We ran r2SCAN+rVV10 on a gain peak (mostly the O-H stretch of hydrogen-bonded OH bonded to Si) in the infrared difference spectrum (after less before, reacting groups only, field normal to the surface, 20 cm-1 line width) of the step O-MoCl3(OH)* + H2O → O-MoCl2(OH)2* + HCl (earlier: MoCl5 binds at O-H and loses Cl as HCl, then H2O replaces the grafted group's Cl with OH, releasing HCl) on hydroxylated (101) face of α-cristobalite SiO2 with 4.9 OH nm⁻² present as single silanols (1.6 nm² cell) (remark: such values missed their lab check in r2SCAN+rVV10; the product may have lower forms) and found that its harmonic vibrational wavenumber ν̃ is 3567 cm⁻¹.